Calculated properties

With PBE+D3(BJ), we obtain for PbGeSi4N8 (space group Pm) (remark: doubtful: it includes the strain energy of another functional's geometry) a mixing energy relative to GeSi2N4 and PbSi2N4 in the Pm structure of 36.29 meV/atom.